[r²SCAN] Hf4InAl (P-6m2): E_f = -0.2 eV/atom